Computed values

PET-OMat-S (machine-learned potential) run on W8Mo (space group I4/mmm) finished: lowest ω_opt(Γ) (< 0 if imaginary) = 117.1 cm^-1
PBEsol run on Zr4C2TeSe (space group P-6m2) finished: lowest ω_opt(Γ) (< 0 if imaginary) = 98.03 cm^-1
PET-MAD-S 1.6 (machine-learned potential) run on TiSiC2 (space group Pmc21) finished: lowest ω_opt(Γ) (< 0 if imaginary) = 168.2 cm^-1
SevenNet-l3i5 (machine-learned potential) run on RbClF (space group I4/mmm) finished: lowest ω_opt(Γ) (< 0 if imaginary) = 46.38 cm^-1